DFT results

According to r2SCAN + Boltzmann transport with a constant mean free path, intermetallic NbRh (Pmma) (relaxed using the r2SCAN functional, b the shortest axis and a the longest) (remark: this method missed its lab check) has an ordinary Hall coefficient R_0 at 295 K in a weak field parallel to a (negative for electron-like carriers) of 0.101 ×10⁻¹⁰ m³/C, a weak-field ordinary Hall coefficient at 295 K with the magnetic field along the b axis of 2.06 ×10⁻¹⁰ m³/C, a R_H (ordinary, B → 0, B ∥ c, T = 295 K, negative if electron-like) of 1.06 ×10⁻¹⁰ m³/C and an orientation-averaged normal Hall coefficient at 295 K (low field, negative for n-type conduction) of 1.07 ×10⁻¹⁰ m³/C.